Computed values

According to the study of adsorption in HSE06 (starting from r2SCAN+rVV10's structures), the (100) surface of PdGaGeIrTe2 (space group P21/c) (slab: large) has a HSE06 adsorption energy of CO of -0.58 eV. At the the study of adsorption in HSE06 (starting from r2SCAN's structures) level, a (11-20) slab of ZnBeTe2 (zinc beryllium telluride) (space group R3m, #160) (slab: large) shows a HSE06 adsorption energy of CO of -0.69 eV. At the the study of adsorption in HSE06 (starting from r2SCAN's structures) level, the (110) surface of KLaCu2Sb2S6 (space group Pmn21) (slab: large) shows a HSE06 adsorption energy of CO of -0.64 eV. At the the study of adsorption in HSE06 (starting from r2SCAN+rVV10's structures) level, the (110) surface of ZnNiBr4 (space group Cmcm) (slab: large) shows a HSE06 adsorption energy of CO of 0.01 eV. At the the study of adsorption in HSE06 (starting from r2SCAN's structures) level, a (01-12) slab of Ba3Nb2VO9 (barium niobium vanadium oxide) (space group P-3m1, #164) (slab: large) shows a HSE06 adsorption energy of CO of -0.86 eV. According to the study of adsorption in HSE06 (starting from r2SCAN's structures), a (0001) slab of Mo3Ge2N2 (space group P-6m2, #187) has a HSE06 adsorption energy of CO of 0.02 eV. At the the study of adsorption in HSE06 (starting from r2SCAN's structures) level, the (010) surface of Ba5SrIn4O12 (space group Cmmm) (slab: large) shows a HSE06 adsorption energy of CO of -0.63 eV. According to the study of adsorption in HSE06 (starting from r2SCAN+rVV10's structures), a (110) slab of chalcopyrite BeSnP2 (slab: large) has a HSE06 adsorption energy of CO of -0.58 eV. At the the study of adsorption in HSE06 (starting from r2SCAN's structures) level, the (112) surface of LaNdCu2O2Se2 (space group Pmma) (slab: large) shows a HSE06 adsorption energy of CO of -0.45 eV. According to the study of adsorption in HSE06 (starting from r2SCAN+rVV10's structures), a (001) slab of SrCa2GeI2 (space group C2/m, #12) (slab: large) has a HSE06 adsorption energy of CO of -0.53 eV. According to the study of adsorption in HSE06 (starting from r2SCAN+rVV10's structures), a (010) slab of PdPt2Sn3S3 (palladium platinum tin sulfide) (space group Pca21, #29) (slab: large) has a HSE06 adsorption energy of CO of -0.64 eV. According to the study of adsorption in HSE06 (starting from r2SCAN+rVV10's structures), the (110) surface of half-Heusler TiPtGe (space group F-43m) (slab: large) (remark: at this coverage) has a HSE06 adsorption energy of CO of -1.65 eV.